* Ca₂AsH (space group P4/nmm, #129), on the lattice of Ca2SbH: PBE0 calculated band gap 2.1 eV